Crystal  Space group  experiment  Method  Result
Li2 S4 W1  I-4  -  LDA  theoretical least direct gap 2.06 eV
Cu1 Li1 Se1  P4/nmm  -  r²SCANh  theoretical least direct gap 1.82 eV; density 5.23 g/cm³
Na8 O6 Sn1  R-3  -  r²SCAN+rVV10  theoretical least direct gap 2.71 eV
F6 Hf1 Pb1  P-6  -  HSE06  theoretical least direct gap 6.18 eV
NaAuO2  Cmcm  -  HSE06  theoretical least direct gap 3.32 eV
Br9 Cl3 Li4 Zr2  P1  -  HSE06  theoretical least direct gap 3.96 eV
As1 Cs1 F6  P3m1  -  PBE0  theoretical least direct gap 9.22 eV; density 3.07 g/cm³
K3 N4 Na1 O12  R-3  -  r²SCANh  theoretical least direct gap 3.87 eV; density 2.14 g/cm³; energy above competing phases 17 meV/atom
Cs1 I1  P6_3/mmc  Cs1 I1 (B2 (CsCl type), Pm-3m): band gap 6.4 eV (at zero pressure)  HSE06  theoretical least direct gap 4.66 eV
Cr1 O3  Ama2  optical gap 2.0 eV  HSE06  theoretical least direct gap 3.64 eV
F8 Hg1 La2  Immm  -  HSE06  theoretical least direct gap 5.68 eV
Br1 Cs1 Cu2 I2  Cmcm  -  HSE06  theoretical least direct gap 3.18 eV
Cl4 Cu1 Mo1  P2_1/c  -  r²SCAN+U+rVV10  theoretical least direct gap 1.12 eV
F7 Li4 Rh1  F-43m  -  HSE06  theoretical least direct gap 4.30 eV
CaBe(CO3)2  C2221  -  HSE06  theoretical least direct gap 7.33 eV
Bi2 O2 Te1  I4/mmm  -  HSE06  theoretical least direct gap 1.71 eV
CsPbBi  C2221  -  HSE06  theoretical least direct gap 1.29 eV
VO(OH)2  C2/c  -  r2SCAN  theoretical least direct gap 1.32 eV
Cr1 H2 K1 N2  R-3m  -  HSE06  theoretical least direct gap 2.15 eV
Br6 Pb4 S1  Imm2  -  HSE06  theoretical least direct gap 2.98 eV
Al1 B1 Be1 C2  P2/m  -  HSE06  theoretical least direct gap 3.13 eV
Cl3 Rb1 Ti1  P-6m2  -  r²SCAN+rVV10  theoretical least direct gap 0.42 eV
ordered Cs0.5Na0.5Sn  Pbca  -  HSE06  theoretical least direct gap 1.31 eV
Mn5Ti7O16  P-1  -  r²SCAN+U  theoretical least direct gap 0.90 eV